HSE12 predicts that a (001)-oriented slab of WZnO4 (about 8 Å thick ({101} on the underlying tetragonal axes), with S for the outermost O) has an electron affinity of 5.25 eV.
DFT-LDA gives the (100) triclinic RbCl3 surface [P-1, no. 2] (5.5 Å film) an electron affinity of 4.58 eV.